Simulation summary

HSE06 + SOC predicts that the interface of Al0.1875Ga0.8125N with In0.0625Al0.125Ga0.8125N, (0001) orientation, at the in-plane lattice constant of Al0.1875Ga0.8125N has a barrier height for electrons going from Al0.1875Ga0.8125N to In0.0625Al0.125Ga0.8125N of -0.277 eV, a calculated Eg(Al0.1875Ga0.8125N) of 3.60 eV and a calculated Eg(In0.0625Al0.125Ga0.8125N) of 3.19 eV.
r2SCAN+rVV10 with HSE06 band edges predicts that a film of tetragonal PdSe (001) on hexagonal MoSe2 (0001) has a barrier height for holes going from PdSe to MoSe2 of 0.0668 eV and a barrier height for electrons going from MoSe2 to PdSe of -0.426 eV.
r2SCAN+rVV10 gives orthorhombic AlTaO4 (010) with a rhombohedral AlF3 (10-14) overlayer a work of separation of 1.45 J/m^2, a minimum interfacial distance of 1.76 Å and a potential step due to the interface dipole of 2.93 eV.
r2SCAN+rVV10 gives a bilayer with CaFI on top of MgPSe3 a binding energy per unit area of 10.3 meV Å⁻², an interlayer distance of 3.76 Å and an interface dipole barrier of -0.0302 eV.
r2SCAN+rVV10 with HSE06 band edges predicts that tetragonal MgSiAs2 (110) contacted by cubic TaC (100) (remark: this method failed a lab check: a barrier's change between two metals on one substrate) has an n-type SBH of 1.23 eV and a p-type SBH of 0.529 eV.
r2SCAN+rVV10 predicts that cubic Ca4Al6O13 (100) with a hexagonal TiB2 (10-12) overlayer (remark: this method failed a lab check: work of separation) has a work of separation of 1.89 J/m^2.
a dielectric-dependent hybrid + SOC predicts that the interface of β-AlIn0.5Ga0.5O3 with β-Al0.5In0.5GaO3, (001) orientation, at the in-plane lattice constant of β-Ga2O3 (remark: this method failed a lab check: barrier for holes) has a barrier height for holes going from β-AlIn0.5Ga0.5O3 to β-Al0.5In0.5GaO3 of -0.156 eV.
r2SCAN+rVV10 with HSE06 band edges gives a film of rhombohedral RbTbS2 (0001) on cubic BAs (111)B (remark: 4f levels left out) a barrier height for holes going from RbTbS2 to BAs of -0.566 eV and a barrier height for electrons going from BAs to RbTbS2 of 0.805 eV.
an estimate of the branch point (r2SCAN) gives tellurium pentoxide [P2_1, no. 4] a branch-point energy relative to the valence band maximum of 2.21 eV.
r2SCAN+rVV10 predicts that hexagonal Zr (0001) with a cubic Pd3Sn (111) overlayer has a work of separation of 3.82 J/m^2, a minimum interfacial distance of 2.62 Å and a contact potential difference V_CPD of 0.373 eV.
r2SCAN+rVV10 with HSE06 band edges predicts that tetragonal Ba2ZrS4 (001) contacted by tetragonal W2B (001) (remark: this method failed a lab check: a barrier's change between two metals on one substrate) has an n-type SBH of -1.39 eV and a p-type SBH of 2.76 eV.
r2SCAN+rVV10 with HSE06 band edges gives a film of tetragonal Li2CN2 (101) on trigonal SiO2 (01-11) a barrier height for holes going from Li2CN2 to SiO2 of 2.41 eV and a barrier height for electrons going from SiO2 to Li2CN2 of -0.538 eV.
r2SCAN+rVV10 with HSE06 band edges predicts that P63/mmc Ti(0001) on I41/amd BaCu2O2(100) (remark: this method failed a lab check: a barrier's change between two metals on one substrate) has an n-type SBH of 0.403 eV and a p-type SBH of 2.18 eV.
r2SCAN+rVV10 with HSE06 band edges predicts that orthorhombic Sb2Se3 (101) contacted by hexagonal Ti2AlC (0001) (remark: this method failed a lab check: a barrier's change between two metals on one substrate) has an n-type SBH of 0.620 eV and a p-type SBH of 0.721 eV.
HSE06 + SOC predicts that the interface of In0.875Al0.125P with In0.875Ga0.125P, (001) orientation, at the in-plane lattice constant of InP has a barrier height for electrons going from In0.875Al0.125P to In0.875Ga0.125P of -0.163 eV, a barrier height for holes going from In0.875Al0.125P to In0.875Ga0.125P of -0.0643 eV, a calculated Eg(In0.875Al0.125P) of 1.57 eV and a calculated Eg(In0.875Ga0.125P) of 1.35 eV.
r2SCAN with hybrid band edges predicts that an a-Hf0.8B0.2O1.9/GaN stack (remark: a learned potential made the glass) has a hole tunneling barrier of 1.10 eV.